Calculations on cation-deficient wurtzite AlN with 4.17% of cation sites vacant to compensate O on 12.5% of anion sites (Al₄₆N₄₂O₆ periodic cell, no epitaxial constraint, relaxed lattice, free of domain walls) with DFT (LDA) (remark: not checked against measurements) yield an elastic constant C11 of 356 GPa, an elastic constant C12 of 130 GPa, an elastic constant C13 of 106 GPa, an elastic constant C33 of 334 GPa and an elastic constant C44 of 106 GPa.
Calculations on the second intermediate in the aqueous cleavage of the Si-N bond of Si(OH)-NH at a corner of the cage Si4(NH)6, whose other corners bear H (a cluster model of silicon nitride) by water (helped by H3PO4) (3 further explicit waters, etchant at 1 mol/L, associative path; at this point: adduct) with ωB97M-V/SMD//B3LYP-D4 yield a Si-N Wiberg bond order (bond to the leaving group) of 0.56, an intrinsic atomic orbital charge on the central Si of 1.78 e and an intrinsic atomic orbital charge on the leaving N of -0.98 e.
With r²SCAN+rVV10, we obtain for one HCl molecule in borophosphosilicate glass (BPSG) with 3 B and 2 P atoms per 14 Si atoms (Si₂₈B₆P₄O₇₅ cell) (transition state at the bottleneck of one simulation cell, in a ring of 8 Si, 2 B, 1 P and 11 O atoms, centered 1.31 Å from the nearest atom of the unperturbed glass, shortest contact H–O 2.19 Å) (remark: the glass is a bond-switching model; for the intact gas, which may also react with the glass) a Bader charge of the molecule of 0.01 e, a bond length in the molecule of 1.284 Å, a largest displacement of an atom of the glass of 1.77 Å and a strain energy of the glass of 1.20 eV.
With B3LYP-D4/C-PCM with no outer waters, we obtain for the dication [SnF₂(H₂O)₄]²⁺ in water (octahedral structure, 2S + 1 = 1) a bond length from Sn to F of 1.942 Å, a shortest bond length from Sn to water of 2.128 Å and a longest bond length from Sn to water of 2.133 Å.
Calculations on atomic carbon on W(110) (carbon in the energetically favored site, area density 1.8 nm⁻²) with rev-vdW-DF2 yield a height of C above the clean surface's top atoms of 1.13 Å, a distance from C to the nearest W of 2.00 Å and a Bader charge of C of -1.17 e.
With DFT (r2SCAN), we obtain for the Σ13 (431)[-111] symmetric tilt grain boundary in fcc Au (remark: not checked against measurements) a work of cleaving the perfect crystal on the boundary's planes of 2.12 J/m².
With r²SCAN+rVV10, we obtain for the reaction O-H* + MoCl5 → O-MoCl4* + HCl at a full inhibitor layer of (dimethylamino)trimethylsilane (bound by SiMe3(NMe2) + H* → SiC3H9* + C2H7N; 2.8 per nm²) on amorphous SiO2 with 4.1 OH per nm² (1.45 nm² cell) (remark: not checked against measurements; an unconfirmed saddle; one patch of a glass that a learned potential made; the slab has a lower form) a transition-state energy (relative to the separated reactants) of 1.68 eV, an activation barrier (from the adsorbed state) of 2.24 eV and a shift of the transition-state energy by the inhibitor (inhibited less uninhibited surface, each at its best site) of 2.10 eV.
With PBEsol ΔSCF on r²SCAN+rVV10 geometries, we obtain for a surface Ti atom (bonded to 5 N, and to O of the adsorbate; 0.1 Å below the adsorbate-free surface's top heavy atom; one of 4 alike) beside intact adsorbed Mo(CO)6 on pristine TiN (100) facet (areal coverage of 0.86 per square nanometer) (remark: its lab check passed, but had no case like this) a core-level Ti 2p3/2 binding-energy shift (relative to the substrate's own line) of 0.16 eV.
Calculations on the reaction O3* → O2* + O* on Rh(111) precovered with 4.0 Cl per nm² (1.01 nm² cell) with r²SCAN+rVV10//rev-vdW-DF2 (remark: the same calculation in rev-vdW-DF2 missed its lab check on clean surfaces' barriers; an adsorbed state may be short-lived; it may split as it lands; a stray imaginary mode, so a lower structure may lie near; no saddle was found on the path; the slab's lower magnetic state isn't used) yield an energy of the proposed path's top above the adsorbed reactant of 0.09 eV.
With DD-RSH-CAM, we obtain for Si in an interstitial position in monoclinic zirconia in P2₁/c, monoclinic a distance from the Si atom to its nearest neighbour, O (charge +4) of 1.68 Å, a distance from the Si atom to its nearest neighbour, O (charge +2) of 1.66 Å and a distance from the Si atom to its nearest neighbour, O (charge 0) of 1.74 Å.
Calculations on triclinic iridium ditelluride in P1̄, triclinic (relaxed using the r2SCAN functional, a the shortest axis and c the longest) with LAK + Boltzmann transport with a constant mean free path (remark: the same calculation in r2SCAN missed its lab check; without dispersion, so weakly bound layers or chains may lie too far apart; the mean Hall coefficient's sign depends on the scattering that is assumed; so anisotropic that a polycrystal's value can lie far from the mean) yield an ordinary weak-field Hall coefficient at 295 K (negative if electron-like) (averaged over directions) of 3.19 ×10⁻¹⁰ m³/C.
Calculations on antipolar orthorhombic (Pbca) ZrO2 with Sc on 6.25% of the cation sites and compensating vacancies on 1.56% of the O sites (clamped to the polar phase's (111) plane at -3% biaxial strain, in its own lowest orientation, one quasi-random Zr30Sc2O63 cell) with r²SCAN+rVV10 yield an effective coordination number of Sc of 6.3, a mean bond length of Sc of 2.114 Å, an effective coordination number of Zr of 6.7, a mean bond length of Zr of 2.124 Å, an effective coordination number of O of 3.4 and a mean bond length of O of 2.122 Å.
Calculations on an O atom (bonded to 1 In, 1 Ga and 1 Zn; 2.45 Å from the defect) at interstitial H (charge -1; as H on metal; nearest metals Ga at 1.6 Å, Zn at 1.8 Å, Zn at 2.5 Å, Ga at 2.6 Å and Zn at 2.7 Å) in InGaZnO₄ (amorphous, quench rate = 3 K/ps) with DFT (r2SCAN) (remark: not checked against measurements; a learned potential made the glass; usually not the lowest form at this charge; without the cell's charged background, about 0.2 eV higher per unit of positive charge; with the core hole its sign may differ) yield an initial-state O 1s binding-energy shift (relative to its element's mean in the defect-free film) of -0.35 eV and an initial-state O 1s binding-energy shift (relative to the same atom without the defect) of -0.28 eV.
Calculations on Se on C's site in 3C-SiC in F-43m (charge +1, 1 unpaired electron) with HSE06 (partly with r²SCAN force constants) + T-matrix (remark: not checked against measurements; the defect's scattering is probably a little low; a weak resonance can come from the cell's size; leaves out scattering by the defect's spin or reorientation) yield a resonant phonon-scattering frequency of 5.1 THz.
Calculations on gaseous StBu⁺ (singlet, rearranged, cation of: tert-butanethiyl radical) with ωB97X-D3(BJ) yield a Hirshfeld charge on the S atom of 0.29 e.
Calculations on the isolated neutral Si–Co diatomic system (lowest-energy state found, with respect to the isolated atoms) with scalar-relativistic LDA (remark: not checked against measurements) yield an interaction energy (0.5 Å apart) of 743.5 eV, an interaction energy (0.6 Å apart) of 427.7 eV, an interaction energy (0.7 Å apart) of 254.5 eV, an interaction energy (0.8 Å apart) of 147.5 eV, an interaction energy (0.9 Å apart) of 84.58 eV and an interaction energy (1 Å apart) of 48.79 eV.
With HSE06 on r²SCAN+rVV10 geometries, we obtain for t-phase ZrO₂ (P42/nmc) with 12.5% La (cation-site basis) and 3.12% compensating O vacancies (O-site basis) (polar-phase (111) in-plane lattice, ε∥ = +2%, this phase in its lowest-energy epitaxial orientation, single quasirandom Zr₂₈La₄O₆₂ supercell) (remark: not checked against measurements; the tetragonal cell is distorted, and is tetragonal only on average) a calculated band gap (counting any defect levels) of 5.49 eV.
Calculations on the gas-phase ion-pair formation e⁻ + Et2S2 → CH3CHSSCH2CH3⁺ + H⁻ + e⁻ (parent molecule: diethyl disulfide) with CCSD(T)//ωB97X-D3(BJ) (remark: not checked against measurements) yield a thermochemical threshold energy at 0 K of 9.72 eV.
With rev-vdW-DF2, we obtain for Ti in place of one Mo atom 2.4 Å below the Si-terminated hexagonal MoSi2(10-11) surface (remark: this method missed its lab check on pure metals) a substitution energy (Ti taken from solid Ti, Mo returned to solid Mo) of -0.15 eV and a segregation energy (from the like site 4.6 Å deep, negative if this site is favored) of 0.20 eV.
With DFT (r2SCAN), we obtain for lithium niobate (LiNbO₃) in R3c, rhombohedral (LiNbO₃-type, (0001)[1̄100] shear, other stress components relaxed) a true shear stress (at 18.9% shear strain) of 10.9 GPa, a true shear stress (at 21% shear strain) of 10.7 GPa and a true shear stress (at 24.5% shear strain) of 10.2 GPa.
With ωB97M-V/SMD//B3LYP-D4, we obtain for the third transition state in the aqueous cleavage of the Si-O bond of SiF3-OSi(OH)3 (a cluster model of SiO2) by two HF (3 further explicit waters, etchant at 1 mol/L, its parts already together, associative path; at this point: H transfer) a Si-O Wiberg bond order (bond to the leaving group) of 0.40, an intrinsic atomic orbital charge on the central Si of 2.01 e and an intrinsic atomic orbital charge on the leaving O of -0.91 e.
With HSE06 on r²SCAN geometries, we obtain for an In atom (neighbours O at 2.07, 2.14, 2.14, 2.21 and 2.27 Å; nearest metal Ga at 2.98 Å; 2.26 Å from the defect) at an O vacancy (charge +1; the missing O was bonded to 3 In and 1 Zn; nearest metals In at 2.1 Å, In at 2.3 Å, Zn at 2.6 Å, In at 2.7 Å and Zn at 2.9 Å) in amorphous In-Ga-Zn-O (In:Ga:Zn = 3:1:1) (remark: a learned potential made the glass; it may ionize in a larger cell; this form is never the stable one in HSE06) a net s spin on the atom (in its PAW sphere) of 0.041 electrons, a net p spin on the atom (in its PAW sphere) of 0.017 electrons and a net d spin on the atom (in its PAW sphere) of 0.004 electrons.
Calculations on the reaction MoO2Cl2 → MoO2Cl* + Cl* at a full inhibitor layer of acetic acid (bound by AcOH → C2H3O2* + ½ H2; 7.6 per nm²), less one molecule per cell, on bare Ru(0001) (1.57 nm² cell, gas at 10 Pa) with transition-state theory on rev-vdW-DF2//r²SCAN+rVV10 (remark: not checked against measurements; from a constrained structure, not a true saddle; the adsorbed precursor is ionized, so this holds only at about one per cell; the top may be a constrained point on the way into the layer; with estimated vibrations) yield a log10 of the rate constant of the reaction from the adsorbed state in s⁻¹ (400 °C) of 9.6.
Calculations on the etch step (*Si)2GeCl2 + Cl(g) → (*Si)GeCl3 + *Si• (Cl• breaking the Ge-Si back bond, from the Ge side; once the site has reacted with 1 Cl2) on Si₀.₅Ge₀.₅(100)-(2×1) with its dimer atoms each bearing one Cl (initial bond lengths at one Ge site: Ge–Cl 2.14 and 2.24 Å, Ge–Si 2.37 and 2.46 Å, cell area 1.22 nm²) with HSE06-D3(BJ)//r²SCAN+rVV10 (remark: not checked against measurements; includes the strain of a crowded layer; one random arrangement of the alloy; the path was followed in a higher electronic state; without the halogen atom's spin-orbit coupling) yield a reaction energy (from the separated reactants to the product) of -1.99 eV.
Calculations on Ir self-diffusion along the Σ3 (111)[1-10] symmetric tilt grain boundary in fcc Ir with DFT-PBEsol (remark: the same calculation in r2SCAN missed its lab check) yield a formation energy of the Ir vacancy of 1.61 eV and a formation energy of the Ir self-interstitial of 9.52 eV.
With HISS, we obtain for Pd on Hf's site in monoclinic HfO2 in P21/c (net spin 1 μB at charge -1 and 0 μB at charge -2, in a metastable form at charge -1) (remark: a lower electronic state was found; such values missed their lab check) an emission width at 0 K (electron capture at charge -1) of 0.55 eV.
Calculations on Pd₂B in Pnnm, orthorhombic with r²SCAN + Boltzmann transport (remark: this method missed its lab check) yield a phonon-limited resistivity at 673 K (along a) of 24.6 μΩ cm, a phonon-limited resistivity at 673 K (along b) of 18.3 μΩ cm, a phonon-limited resistivity at 673 K (along c) of 54.2 μΩ cm and a phonon-limited resistivity at 673 K (averaged over directions) of 26.4 μΩ cm.
With scalar-relativistic MP2, we obtain for the isolated neutral Nb–Ir diatomic system (lowest state found, impact parameter b = 0, vs. Ecm) (remark: not checked against measurements; lacks spin-orbit coupling, which matters here; far from CCSD(T), as second order isn't enough) a distance of closest approach (at 1 eV) of 1.609 Å, a distance of closest approach (at 3 eV) of 1.578 Å and a distance of closest approach (at 10 eV) of 1.499 Å.
Calculations on a Mo dopant on an Al site in w-aluminum nitride (net charge +3 e) with hybrid DFT (HSE06) (remark: from a small supercell, whose images affect the defect strongly) yield an on-site force constant of Mo (softest direction) of 40.3 eV/Å², an on-site force constant of Mo (intermediate direction) of 48.7 eV/Å² and an on-site force constant of Mo (stiffest direction) of 48.8 eV/Å².
With HSE06 (relaxed in HSE06), we obtain for the F dopant at the O site of amorphous In-Ga-O with cation ratio In:Ga = 1:5 (on a threefold O site with Ga (1.82, 1.85 Å) and In (2.13 Å) neighbors in the defect-free host, Fermi energy at the conduction band edge, with respect to ½F₂ and ½O₂) (remark: a learned potential made the glass; not checked against measurements; one site in one model) a formation energy (charge +1) of 0.19 eV.
Calculations on 1,3-dimethylimidazol-2-ylidene adsorbed on Si(100)-(2×1), with one Cl on each dimer atom (0.85 intact molecules per nm²) with r²SCAN+rVV10 (remark: a bond of the surface opens) yield a shortest bond from adsorbate C to surface Si of 1.91 Å, a largest change in C-N bond length on adsorption of -0.017 Å and a largest change in C-H bond length on adsorption of -0.010 Å.
With DFT-PBEsol, we obtain for the junction of (001)-oriented rock-salt TiN with (111)-oriented face-centered cubic rhodium (sequence from the lowest layer up, 11:16 near-coincidence of surface cells, strains within 1.2%, 4° rotation between one crystal's close-packed rows and the next's) (remark: the same calculation in r2SCAN missed its lab check; an idealized interface) a work of adhesion (between the lower TiN and the upper Rh) of 2.20 J/m².